First-principles data

Q: What does band alignment (HSE06, as a correction to r2SCAN+rVV10) give for the (010) facet of zirconium vanadium oxide ZrVO<sub>4</sub> (P2/c) (remark: about 0.5 eV more on a face of like energy)?
A: The limiting barrier from CdTe by HSE06 is -0.90 eV and the barrier for electrons from CdTe by HSE06 at the most stable face is -0.90 eV.

Q: What does r2SCAN meta-GGA give for the scandium manganese gallium germanide ScMn<sub>6</sub>GaGe<sub>5</sub> (P-6m2)?
A: The energy of the cheapest swap of two unlike atoms is 0.05 eV.

Task: estimate the r2SCAN meta-GGA result for the Pt-Au compound PtAu<sub>2</sub> (I4/mmm).
Answer: magnetic moment 0.00 μB per atom

Task: estimate the HSE06 hybrid DFT result for the lanthanum aluminum nitride La<sub>2</sub>AlN<sub>3</sub> (C2/c).
Answer: calculated least direct gap 2.62 eV and calculated band gap with spin-orbit coupling 2.57 eV

Q: What does r2SCAN+rVV10 give for the (103) surface of LaScAu (P4/nmm)?
A: The work function is 3.04 eV.

Q: What does r2SCAN meta-GGA give for HfMn (Fd-3m)?
A: The energy of the cheapest swap of two unlike atoms is 1.18 eV.

Q: What does r2SCAN meta-GGA give for a neutral Cu vacancy in Cu2In2TeS3 (C2)?
A: The change of the net moment by a vacancy is 0.00 μB.

Q: What does r2SCAN meta-GGA give for the (111) facet of barium palladium arsenide BaPdAs<sub>2</sub> (Cmcm)?
A: The work function is 3.77 eV.

Q: What does r2SCAN+rVV10 give for the Ta-Ga compound Ta<sub>3</sub>Ga<sub>2</sub> (P4/mbm)?
A: The bulk modulus is 206 GPa.

Task: estimate the DFT (PBEsol) result for interstitial O in Co2Te3O8 (C2/c).
Answer: volume that one added O atom takes up -11.5 Å³, change of the cell's net moment with one O atom added 0.17 μB and size of the change of volume on adding one O atom 11.5 Å³

Q: What does r2SCAN+rVV10 give for the thallium silver selenide TlAgSe (Pnma)?
A: The density is 8.96 g/cm³, the energy above competing phases is -16 meV/atom and the cohesive energy is 3.03 eV/atom.
In experiments on TlAgSe (Pnma), the density is 8.93 g/cm³ (TiNiSi type, X-ray diffraction).

Q: What does r2SCAN+rVV10 give for the Hf-Zr-In compound HfZr<sub>9</sub>In<sub>2</sub> (P4/mmm)?
A: The elongation of the equilibrium shape is 1, the flatness of the equilibrium shape is 1.058, the share of the equilibrium shape on its main form of face is 30 %, the mean surface energy of the equilibrium shape is 1.88 J/m², the formation energy of a 5 nm particle is 0.149 eV per atom and the sphericity of the equilibrium shape is 0.95.

Q: What does r2SCAN meta-GGA give for the niobium indium boride Nb<sub>2</sub>InB (P6<sub>3</sub>/mmc)?
A: The volume is 16.5 Å³ per atom.

Task: estimate the r2SCAN+rVV10 result for CsRb<sub>2</sub>Sb<sub>2</sub>Cl<sub>9</sub> (P-3m1).
Answer: volume 31.1 Å³ per atom

Task: estimate the r2SCAN meta-GGA result for the (10-12) surface of BaAuAs (P63/mmc) (remark: on (10−12), next to As and Ba).
Answer: barrier to splitting adsorbed N2 in r2SCAN 3.70 eV, barrier to splitting gaseous N2 in r2SCAN 3.55 eV and transition-state energy for splitting N2 in r2SCAN 3.546 eV

Q: What does r2SCAN meta-GGA give for the lutetium iridium silicide Lu<sub>2</sub>Ir<sub>3</sub>Si (R-3m)?
A: The volume is 16.8 Å³ per atom.

Q: What does the study of doping limits (r2SCAN, against HSE06's band edges) give for Cd2TeO5 (C2/c)?
A: The n-type doping limit below the conduction-band bottom is -0.65 eV, the p-type doping limit above the valence-band top is 1.53 eV and the lower doping limit is -0.65 eV.

Task: estimate the the study of adsorption in HSE06+D4 (starting from r2SCAN's structures) result for the (001) facet of scandium hafnium antimonide ScHfSb (P4/nmm).
Answer: adsorption energy of H by HSE06+D4 -0.13 eV

Q: What does r2SCAN+rVV10 give for the (101) CuHg<sub>2</sub>BSe<sub>4</sub> surface (I-42m)?
A: The surface energy is 0.40 J/m².

Task: estimate the r2SCAN, against HSE06's band edges result for Tl on Mg's site in MgZn4O5 (P3m1).
Answer: defect's donor level, below the conduction-band bottom 0.39 eV, defect's acceptor level, above the valence-band top 2.58 eV and defect's deepest level, from the nearer band edge 0.39 eV

Task: estimate the r2SCAN+rVV10 result for ZrMoGe (Pnma).
Answer: bulk modulus 183 GPa

Task: estimate the r2SCAN meta-GGA result for the magnesium zirconium nitride MgZr<sub>5</sub>N<sub>6</sub> (C2/m) (wavelength: 633, thickness: 10).
Answer: least plasma energy over polarisations 4.72 eV, ratio of the second-greatest to the greatest of the three principal plasma energies 0.88, width of the clear window above the lowest plasmon 0.04 eV, reflectance at 633 nm 82 %, plasmonic quality −ε1/ε2 at 633 nm 2.65 and lightness L* 88

Task: estimate the r2SCAN meta-GGA result for the (100) facet of Ho-Tl compound Ho<sub>5</sub>Tl<sub>3</sub> (I4/mcm).
Answer: work function 3.31 eV

Q: What does r2SCAN+U give for ZnCo3Fe8O16 (P1)?
A: The largest atomic moment is 3.96 μB, the magnetisation is 0.74 T and the lead of parallel spins over the best other order is -174 meV per magnetic atom.